SiO2-covered 4H-SiC(11-20), mean line of the regular Si atoms inside the amorphous SiO2 in a stack by HSE06 ΔSCF (remark: one small model of the interface; includes this model's interface dipole) → Si 2p XPS peak position in binding energy (4H-SiC VBM at zero, calibrated to one measured peak) 101.69 eV